DFT results

With PBEsol, on the structure from r2SCAN+rVV10, we obtain for tetragonal InTlTe2 (space group I4/mcm) an ε_∞ (PBEsol) of 13.69. Calculations on trigonal Zr2N2Se (space group P-3m1) with HSE06+D3 yield a calculated band gap of 1.13 eV.